Simulation summary

Within BLYP, an ultrathin sheet of ordered MoS₁.₅Se₀.₅ (-2.4% in-plane biaxial strain) is found to have a calculated band gap of 1.73 eV. MoN₂Zr (No. 187) was studied in MS2 (remark: doubtful: it includes the strain energy of another functional's geometry), where its formation energy equals -0.93 eV/atom.